S2Sn (I41/amd), Be_Sn defect, 1/8 substitution / SOGGA11 / substitution energy: 1.97 eV
NiAs-type STi, Cu_Ti defect, 1/18 substitution / r2SCAN+SOC (remark: doubtful: it includes the strain energy of another functional's geometry) / substitution energy: 2.57 eV
Na2O4Rb2Th (C2/m), Ca_Na defect, 1/6 substitution / mBEEF (remark: doubtful: it includes the strain energy of another functional's geometry) / substitution energy: -0.87 eV
Al6CoCu2Ir3 (Pmm2), Pd_Cu defect (14-fold site), 1/8 substitution / GGA-PBEsol / substitution energy: -1.33 eV
MgRh4TiZn2 (P4/mmm), Ga_Zn defect (site 1 of 2), 1/8 substitution / HSE / substitution energy: -1.25 eV
N8Sc3Zr5 (R-3m), C_N defect (next to 3 Sc and 3 Zr), 1/16 substitution / r2SCAN+rVV10 / substitution energy: 2.07 eV
L12 Ir3Ta (Pm-3m), Nb_Ta defect, 1/8 substitution / r²SCAN / substitution energy: 0.24 eV
MgLaCuGa (F-43m), Cd substituting for Mg, 1 in 8 / LDA (remark: doubtful: it includes the strain energy of another functional's geometry) / substitution energy: 0.07 eV
Y4GaTeSe2 (P2/m), Al substituting for Ga, 1 in 4 / SevenNet-0 (machine-learned potential) / substitution energy: 0.84 eV
Cu3PdSn4Sr2 (C222), La_Sr defect, 1/6 substitution / vdW-DF2 (remark: doubtful: it includes the strain energy of another functional's geometry) / substitution energy: 0.02 eV
MoSi2-type PdTi2 (I4/mmm), Y_Ti defect, 1/18 substitution / OFR2 (remark: doubtful: it includes the strain energy of another functional's geometry) / substitution energy: 1.00 eV
D022 NbAl3 (I4/mmm), Be substituting for Al (site 2 of 2), 1 in 27 / HSE (remark: doubtful: it includes the strain energy of another functional's geometry) / substitution energy: 0.90 eV
Sn2Si3 (I-4m2), Ge substituting for Sn (site 2 of 3), 1 in 12 / r²SCAN / substitution energy: -0.22 eV
B2 IrAl (Pm-3m), Mn substituting for Ir, 1 in 16 / PET-OMat-S (machine-learned potential) / substitution energy: 1.07 eV
Y6BiP2Te3 (P-1), Sc substituting for Y (next to 1 Bi, 2 P and 3 Te), 1 in 18 / HSE / substitution energy: 0.67 eV
O3SiSr (Pm-3m), Ca_Sr defect, 1/8 substitution / HSE / substitution energy: -0.39 eV
AlSb (F-43m), Au substituting for Al, 1 in 27 / GGA-PBEsol / substitution energy: 1.21 eV
In6GaP5As2 (Cm), Sb substituting for As (site 1 of 2), 1 in 6 / GGA-PBEsol / substitution energy: 0.56 eV
NaLi2InF6 (R3), Mg substituting for Li (site 1 of 2), 1 in 8 / GGA-PBEsol / substitution energy: 0.26 eV
P2S3SbY6 (P-1), C_S defect (site 2 of 2), 1/9 substitution / GGA-PBEsol / substitution energy: 3.84 eV
ScCoAl5 (P4/mmm), Fe substituting for Co, 1 in 4 / GGA-PBEsol / substitution energy: 0.49 eV
N2ScY (C2), P_N defect (site 1 of 3), 1/24 substitution / r²SCAN / substitution energy: 2.53 eV
gamma-Ag3IS, Te_I defect, 1/9 substitution / GGA-PBEsol / substitution energy: 1.04 eV
4H-CSi (P63mc), As_Si defect (site 2 of 2), 1/16 substitution / GGA-PBEsol / substitution energy: 3.47 eV